Q: What does r2SCAN give for Sn4AuPt2 (space group R-3m)?
A: The unit-cell parameter a is 4.397 Å, the c is 27.65 Å, the theoretical density is 11.43 g/cm^3, the mean NN distance is 2.751 Å and the minimum atomic pair distance r_min is 2.696 Å.

Task: estimate the PBEsol result for Al3GdC3 (space group P6_3/mmc).
Answer: unit-cell parameter a 3.425 Å and c 17.28 Å

Task: estimate the r2SCAN result for N on the Ge site (N_Ge) (site 2 of 4) in SnGe5 (space group C222_1) (site fraction 1/20).
Answer: unit-cell parameter a 5.785 Å, b-axis length 17.05 Å, c 5.761 Å, mean dopant-site bond length (CN = 4) 2.111 Å and change in average atomic volume -4.303 %

Q: What does r2SCAN give for Ag on the Cu site (Ag_Cu) (10-fold site) in Al5Cu3Ir2 (space group C2/m) (site fraction 1/12)?
A: The unit-cell parameter a is 11.97 Å, the b-axis length is 4.115 Å, the c is 7.056 Å, the mean dopant-site bond length (CN = 10) is 2.661 Å and the change in average atomic volume is 1.538 %.